First-principles data

Crystal; Space group; Case; Method; Result
In5NP3As; Cm; (010) surface, 8.1 Å film; PET-OMAD-S+D3(BJ) (machine-learned potential); specific surface energy 0.90 J/m²
orthorhombic ordered Hf0.5Ti0.5W7; Cmmm, #65; neutral W vacancy (V_W) (site 3 of 6), 32-atom cell, from the pure elements; PBEsol; ΔE_f 3.33 eV
orthorhombic ordered La2S0.5Se2.5; Immm, #71; -; PBEsol; electron effective mass 0.44 m_0
Ba5Al5Si; P-6m2; neutral Ba vacancy (16-fold site), 44-atom cell, from the pure elements; PET-MAD-S 1.6 (machine-learned potential); ΔE_f 1.45 eV
orthorhombic ZrPtSi2; Cmcm, #63; -; HISS; density of electronic states g(E) within roughly 0.4 eV on either side of the Fermi level 0.177 states/eV per atom
Nb3WMo2; -; thin film exposing the (010) face, about 8 Å thick ({100} on the underlying tetragonal axes), with Cu for the outermost Mo; HISS; density of electronic states g(E) within roughly 0.2 eV on either side of the Fermi level 0.585 states/eV per atom
tetragonal Ti3Mn2; P4/mmm, #123; substitutional Ni on the Mn site (Ni_Mn) (site 1 of 2), 1 in 16; PBEsol; "lattice parameter along the a axis 2.960 angstrom; lattice constant c 15.41 angstrom; average nearest-neighbor distance at the 8-coordinate dopant site 2.580 angstrom; ΔV/V (per-atom volumes) -0.066 %"
orthorhombic ordered HgS0.5Te0.5; Fdd2, #43; -; r²SCAN; "lattice parameter along the a axis 8.858 angstrom; b 8.859 angstrom; lattice constant c 12.46 angstrom; ρ 7.620 g/cm^3; average distance from each atom to its closest neighbor 2.652 angstrom; average bond length from S to its 4 closest atoms 2.593 angstrom"
hexagonal TiMo2AlC2; P6_3/mmc, #194; substitutional Re on the Mo site (Re_Mo), 1 in 16; LDA; density of electronic states g(E) within roughly 0.4 eV on either side of the Fermi level 0.447 states/eV per atom
Ca2Au10AlGa; P-4m2; -; PBEsol; heat of formation -0.46 eV/atom
rhombohedral Co3Ga4 (0001) surface; R-3m, #166; 6.4 Å film; LDA; density of electronic states g(E) within roughly 0.2 eV on either side of the Fermi level 0.624 states/eV per atom
tetragonal ZrIn2Ga; I4/mmm, #139; neutral Zr vacancy (V_Zr), 36-atom cell, from the pure elements; r²SCAN; ΔE_f 2.80 eV